First-principles data

Ga1 In1 Se2, two-dimensional structure by HSE06@PBE → calculated band gap E_g 2.12 eV
Mg2Pd in P6222 by PET-OMat-S (machine-learned potential) → mean atomic volume 19.2 Å^3/atom